HSE06 gives MgCdGe2P4 (I-4) (on the lattice of MgCdSi2P4) a calculated band gap of 1.99 eV.